Computed values

crystal & space group & method & remark & ΔH_mix relative to MgGaAlO4 (Imma) and ZnGaAlO4 (Imma) [meV/atom] \\
\hline
orthorhombic Al2Ga2ZnMgO8 & Imm2 & BLYP & doubtful: it includes the strain energy of another functional's geometry & -1.663 \\